compound; case; method; remark; result
freestanding ZrO₂ membrane with (110) faces and 8 cation layers, derived from the polar oIII polymorph (Pca2_1); polar axis c, 1×2 cell, bare; one-shot HSE06 on r²SCAN+rVV10 orbitals and geometries; "this method missed its lab check; the k-mesh can miss a band edge"; depth of the bulk valence band maximum below the average of the two surface vacuum levels 6.85 eV
the aqueous cleavage of the Si-Sn bond of Si(OH)3-SnH3 (a cluster model of SiGeSn) by HF; 3 further explicit waters, etchant at 1 mol/L, associative path; r²SCAN-D4/SMD//B3LYP-D4; this method missed its lab check; "Gibbs free energy barrier at 25 °C (largest rise from the reactants or any preceding minimum) 49.2 kJ/mol; lg(k/s⁻¹) per bond from Eyring theory at 25 °C and c(etchant) = 1 mol/L 4.2"